Calculated properties

Within DFT-HSE06, a (1 0 0)-oriented surface of Rb₂CuAuCl₂Br₄ [I4/mmm] (film 14.8 angstroms in thickness) is found to have a calculated band gap Eg of 1.2 eV.
Within r2SCAN+D3(BJ), neutral Nᵢ in Ti₄InSbN₂ [P6̄m2] (supercell size: 32 atoms, reference: pure elements) is found to have an energy of formation of 0.0 eV.
K2RuOsO2Cl8 [P-1] was studied in PBEsol+DMFT, where its calculated band gap Eg equals 0.0 eV.
Hf substituting for Ta (next to 4 Ir and 4 Mo) in Ta4Mo3Ir [Pmmm] (12.5% Hf) was studied in DFT-PBEsol (remark: doubtful: the average over energy may be far from the value at the Fermi level itself, and can even change the other way), where its density of states within about 0.4 eV of the Fermi energy equals 0.578 states/eV per atom.
Cd substituting for Ga in a sheet of HgGaTeI (1 in 9) was studied in DFT-r2SCAN (remark: doubtful), where its CBM depth below vacuum equals 5.2 eV.
Within vdW-DF-cx, Te substituting for I (site 2 of 3) in SnI2 [C2/m] (1 in 18) (remark: doubtful: the moment doesn't fit the electron count, so bands are partly filled on this k-mesh) is found to have a net magnetic moment of the simulation cell (spin only) of 0.706 μ_B and a maximum local spin moment of 0.179 μ_B.
A (1 0 0)-oriented surface of magnesium silver titanium sulfide MgAg₂TiS₄ [I4̄] (film 5.6 angstroms in thickness) was studied in DFT-HSE06, where its ionization potential equals 6.5 eV.
Within r2SCAN+rVV10, Mn₂Zn₅ intermetallic [C2/c] (remark: not the ground state) is found to have a net magnetic moment μ of 1.1 μB per atom.
Within PBEsol+DMFT, a neutral Te interstitial in MnTe2 [Cmcm] (24-atom cell) is found to have a maximum long-time d-shell magnetic moment in the paramagnetic phase of 3.539 μ_B and a maximum short-time (τ = 0) d-shell moment of 3.699 μ_B.
The (110) surface of Fe2Pt3Ni [P4/mmm] (7.6 Å film) was studied in DFT-HSE06, where its calculated band gap Eg equals 0.0 eV.
Within DFT-r2SCAN, ordered LaPd₂Sn₁.₅Ge₀.₅ [C222] is found to have a density of states within about 0.4 eV of the Fermi energy of 0.533 states/eV per atom.
Within vdW-DF-cx, the scandium rhodium aluminum silicide Sc₃RhAl₃Si₂ [P6̄2m] is found to have a density of states within about 0.2 eV of the Fermi energy of 0.347 states/eV per atom.
KNa₂H₃Cl₆ [C2/m] was studied in PET-OMAD-S (machine-learned potential), where its formation enthalpy equals -1.2 eV per atom.
VTaCSe₂ [P3m1] was studied in MS-PBEl (remark: doubtful: it includes the strain energy of another functional's geometry), where its formation enthalpy equals -0.7 eV per atom.
Se_S (next to 1 Cd and 3 Mo) in molybdenum cadmium sulfide Mo₆CdS₈ [R3̄] (sublattice concentration 1/16) was studied in DFT-r2SCAN, where its density of states within about 0.4 eV of the Fermi energy equals 0.542 states/eV per atom.
Within PBEsol+SOC, Mn substituting for Ta (3-fold site) in Ba5Ta4O15 [P-3m1] (1 in 4) is found to have a net magnetic moment of the simulation cell (spin only) of 2.002 μ_B, a maximum local spin moment of 1.723 μ_B and a magnitude of the largest atomic orbital magnetic moment of 0.025 μ_B.
Within GAM, a (0 1 0)-oriented surface of InGa₂AsSb₂ [Cm] (film 8.6 angstroms in thickness) is found to have an ionization potential of 4.6 eV.
Within AM05, a (1 1 0)-oriented surface of zirconium germanate (ZrGeO₄) [I4₁/amd] (film 7.1 angstroms in thickness) (remark: doubtful: it includes the strain energy of another functional's geometry) is found to have a surface formation energy of 1.1 J/m^2.
Within DFT-r2SCAN, the (100) surface of Ag4Al7 [C2/m] (9.1 Å film) is found to have a density of states within about 0.2 eV of the Fermi energy of 0.287 states/eV per atom.
Within PBEsol+DMFT, Pt₂Co₅Cu intermetallic [Cmmm] is found to have a calculated band gap Eg of 0.0 eV.
Zn_In in Hf₆FeIn₂ intermetallic [P6̄2m] (sublattice concentration 1/6) was studied in r2SCAN-L, where its density of states within about 0.4 eV of the Fermi energy equals 1.046 states/eV per atom.
Within SCAN, a neutral Ca vacancy in RbKCaH4 [I4mm] (35-atom cell) is found to have a net magnetic moment of the simulation cell (spin only) of 2 μ_B and a maximum local spin moment of 0.310 μ_B.
Within DFT-PBEsol, ilmenite-type MgSnO3 [R-3] is found to have a formation enthalpy of -2.1 eV per atom.
Within r2SCAN+rVV10, La₆Co₆Ni₆As₁₁P [C222] is found to have a density of states within about 0.4 eV of the Fermi energy of 0.554 states/eV per atom.